First-principles data

With r2SCAN on HSE06 geometries, we obtain for a beryllium substitutional on boron complexed with a missing nitrogen atom in zinc-blende boron nitride (charge +1, spin 1/2, about C3v symmetry, nucleus: B with 4 N at 1.52 to 1.59 Å, 2.58 Å from the atom with the most spin, mean of 6 alike) (remark: in a test radical the isotropic part was over 25% off the all-electron value) an isotropic ¹¹B hyperfine coupling a of 1.34 MHz and an axial ¹¹B hyperfine coupling b (A∥ = a + 2b) of 0.62 MHz.
With DD-PBE0 on HSE06 geometries, we obtain for a boron substitutional on silicon complexed with a missing silicon atom in 3C-silicon carbide (F-43m, No. 216) (3C polytype, charge -1, spin 1, about Cs symmetry, nucleus: B with 4 C at 1.66 to 1.79 Å, part of the defect, 4.96 Å from the atom with the most spin) (remark: the ground state is unsure; may be spin-contaminated) an isotropic ¹¹B hyperfine coupling a of 5.74 MHz, an axial ¹¹B hyperfine coupling b (A∥ = a + 2b) of -0.54 MHz and a net spin on the atom (in its Voronoi cell) of 0.005 electrons.
With PBEsol on HSE06 geometries, we obtain for B on Al's site next to B on Al's site in wurtzite AlN (P63mc) (charge +1, spin 1/2, about C1 symmetry, nucleus: B with 4 N at 1.60 to 1.66 Å, part of the defect, 1.6 Å from the atom with the most spin) an isotropic ¹¹B hyperfine coupling a of -17.7 MHz, an axial ¹¹B hyperfine coupling b (A∥ = a + 2b) of 2.11 MHz, a quadrupole coupling eQVzz/h of ¹¹B of -0.30 MHz and a net spin on the atom (in its Voronoi cell) of -0.006 electrons.
With PBEsol on HSE06 geometries, we obtain for a boron substitutional on silicon complexed with a boron substitutional on silicon in hafnon (hafnium silicate) (charge -1, spin 1/2, about C1 symmetry, nucleus: B with 4 O at 1.50 to 1.51 Å, part of the defect, 3.53 Å from the atom with the most spin) (remark: this charge is never the stable one) an isotropic ¹¹B hyperfine coupling a of -2.07 MHz, an axial ¹¹B hyperfine coupling b (A∥ = a + 2b) of 0.39 MHz, a quadrupole coupling eQVzz/h of ¹¹B of -0.16 MHz and a net spin on the atom (in its Voronoi cell) of -0.001 electrons.
With PBEsol on HSE06 geometries, we obtain for an arsenic-on-gallium antisite defect complexed with a boron substitutional on gallium in cubic gallium arsenide (charge +1, spin 1/2, about Cs symmetry, nucleus: B with 4 As at 2.13 to 2.16 Å, part of the defect, 2.13 Å from the atom with the most spin) an isotropic ¹¹B hyperfine coupling a of 6.32 MHz, an axial ¹¹B hyperfine coupling b (A∥ = a + 2b) of 1.21 MHz, a quadrupole coupling eQVzz/h of ¹¹B of -0.12 MHz and a net spin on the atom (in its Voronoi cell) of 0.024 electrons.
With DD-PBE0 on HSE06 geometries, we obtain for a boron substitutional on gallium complexed with a beryllium substitutional on gallium in wurtzite gallium nitride (charge 0, spin 1/2, about Cs symmetry, nucleus: B with 4 N at 1.60 to 1.67 Å, part of the defect, 1.6 Å from the atom with the most spin) an isotropic ¹¹B hyperfine coupling a of -20.8 MHz, an axial ¹¹B hyperfine coupling b (A∥ = a + 2b) of 2.61 MHz, a quadrupole coupling eQVzz/h of ¹¹B of 0.29 MHz and a net spin on the atom (in its Voronoi cell) of -0.011 electrons.
Calculations on a boron substitutional on magnesium complexed with a nitrogen substitutional on oxygen in B1 magnesium oxide (charge +1, spin 1/2, about Cs symmetry, nucleus: B with 2 O at 1.41 Å, 1 N at 1.44 Å and 3 Mg at 2.43 to 2.47 Å, part of the defect, 1.44 Å from the atom with the most spin) with DD-PBE0 on HSE06 geometries (remark: this charge is never the stable one) yield an isotropic ¹¹B hyperfine coupling a of -31.4 MHz, an axial ¹¹B hyperfine coupling b (A∥ = a + 2b) of 4.09 MHz, a quadrupole coupling eQVzz/h of ¹¹B of 3.54 MHz and a net spin on the atom (in its Voronoi cell) of -0.010 electrons.